When Y3PdIn5 in P-62m is calculated with DFT-PBEsol, the lowest optical-branch frequency at the BZ center (negative for an imaginary mode) is 70.56 cm^-1.
We ran r2SCAN+D3(BJ) on C6HBr2N3O6 in C2 (at 1.5 GPa) and found that its lowest optical-branch frequency at the BZ center (negative for an imaginary mode) is 50.02 cm^-1.
When Sn4Si3 in R3m, #160 is calculated with PET-OMat-S (machine-learned potential), the lowest optical-branch frequency at the BZ center (negative for an imaginary mode) is 22.27 cm^-1.
When La3AuO6 in P2/m, #10 is calculated with SevenNet-0+D3(BJ) (machine-learned potential), the lowest optical-branch frequency at the BZ center (negative for an imaginary mode) is 54.60 cm^-1.
When LaPtInO6 in P312, #149 is calculated with MACE-MPA-0 (machine-learned potential), the lowest optical-branch frequency at the BZ center (negative for an imaginary mode) is 71.81 cm^-1.
When Cs2AgCuBr6 in I4/mmm, #139 is calculated with PET-MAD-S 1.6+D3(BJ) (machine-learned potential), the lowest optical-branch frequency at the BZ center (negative for an imaginary mode) is 38.86 cm^-1.
We ran SevenNet-0 (machine-learned potential) on SrIrAlO6 in P-31c, #163 and found that its lowest optical-branch frequency at the BZ center (negative for an imaginary mode) is 52.54 cm^-1.
We ran PET-OMAD-S+D3(BJ) (machine-learned potential) on chlorine (Cl) in Cmce, #64 (P = 3 GPa) and found that its lowest optical-branch frequency at the BZ center (negative for an imaginary mode) is 36.09 cm^-1.
When PtRh3Al in Imm2, #44 is calculated with DFT-PBEsol, the lowest optical-branch frequency at the BZ center (negative for an imaginary mode) is 91.76 cm^-1.
When Ta2W5 in R-3m, #166 is calculated with EAM (force field), the lowest optical-branch frequency at the BZ center (negative for an imaginary mode) is 116.9 cm^-1.
We ran MACE-MPA-0 (machine-learned potential) on MgCdY6Zn4 in P4/mmm, #123 and found that its lowest optical-branch frequency at the BZ center (negative for an imaginary mode) is 39.40 cm^-1.
We ran DFT-PBEsol on Ba2Mo2PO5 in P4/mmm, #123 and found that its lowest optical-branch frequency at the BZ center (negative for an imaginary mode) is -43.59 cm^-1.
When C2H7N3O2 in P-1, #2 (P = 3 GPa) is calculated with r2SCAN+D3(BJ), the lowest optical-branch frequency at the BZ center (negative for an imaginary mode) is 89.30 cm^-1.
We ran PET-OMat-S (machine-learned potential) on CoCu2Al2 in Imm2 and found that its lowest optical-branch frequency at the BZ center (negative for an imaginary mode) is 133.8 cm^-1.
We ran GFN1-xTB (tight binding) on ordered MoS0.5Se1.25Te0.25 in P3m1, #156 (remark: doubtful: it relaxed to a cell whose proportions differ from the given one's by over 8%) and found that its lowest optical-branch frequency at the BZ center (negative for an imaginary mode) is 12.07 cm^-1.
When KAg3HgC6N6 in P312 is calculated with SevenNet-0 (machine-learned potential), the lowest optical-branch frequency at the BZ center (negative for an imaginary mode) is 26.72 cm^-1.
We ran vdW-DF3-opt2 on Ba2SrCl6 in P-62m, #189 and found that its lowest optical-branch frequency at the BZ center (negative for an imaginary mode) is 58.87 cm^-1.
When Sb3Se4 in P63/m is calculated with DFT-PBEsol, the lowest optical-branch frequency at the BZ center (negative for an imaginary mode) is -61.96 cm^-1.
We ran PET-OMAD-S (machine-learned potential) on Ge7Si2C3 in P3m1, #156 and found that its lowest optical-branch frequency at the BZ center (negative for an imaginary mode) is 37.28 cm^-1.
We ran DFT-HSE06 on Sr2Pd4ZnGe3 in P-4m2, #115 and found that its lowest optical-branch frequency at the BZ center (negative for an imaginary mode) is 51.06 cm^-1.
We ran PET-OMat-S+D3(BJ) (machine-learned potential) on C18H16N2O4 in P-1 (at 3 GPa) and found that its lowest optical-branch frequency at the BZ center (negative for an imaginary mode) is 69.71 cm^-1.
We ran PET-OMat-S (machine-learned potential) on Sr2Pd4Si3 in I-4m2, #119 and found that its lowest optical-branch frequency at the BZ center (negative for an imaginary mode) is 58.67 cm^-1.
When Ti5Pt in C2/m, #12 is calculated with PET-OMat-S (machine-learned potential), the lowest optical-branch frequency at the BZ center (negative for an imaginary mode) is 67.45 cm^-1.
We ran DFT-PBEsol on Lu2TeS in P63/mmc and found that its lowest optical-branch frequency at the BZ center (negative for an imaginary mode) is 64.16 cm^-1.
When BSiPN4 in R3 is calculated with PET-OMat-S (machine-learned potential), the lowest optical-branch frequency at the BZ center (negative for an imaginary mode) is 213.8 cm^-1.
We ran PET-OMat-S (machine-learned potential) on SrVFeP2 in I-4m2, #119 and found that its lowest optical-branch frequency at the BZ center (negative for an imaginary mode) is 114.0 cm^-1.
When HgHfN2 in P3m1 is calculated with vdW-DF-C09, the lowest optical-branch frequency at the BZ center (negative for an imaginary mode) is -37.36 cm^-1.
We ran optB88-vdW on TaIrCu4 in F-43m, #216 and found that its lowest optical-branch frequency at the BZ center (negative for an imaginary mode) is 100.8 cm^-1.
We ran SevenNet-l3i5 (machine-learned potential) on Sr3Mn2O5 in Cmmm, #65 and found that its lowest optical-branch frequency at the BZ center (negative for an imaginary mode) is -69.45 cm^-1.
When TaRuPt4 in F-43m is calculated with DFT-HSE06, the lowest optical-branch frequency at the BZ center (negative for an imaginary mode) is -55.91 cm^-1.
We ran MACE-MPA-0 (machine-learned potential) on Ta2NbRe4 in C2/m and found that its lowest optical-branch frequency at the BZ center (negative for an imaginary mode) is 102.3 cm^-1.
When VPt5 in P4/mmm, #123 is calculated with PET-OMat-S (machine-learned potential), the lowest optical-branch frequency at the BZ center (negative for an imaginary mode) is 46.87 cm^-1.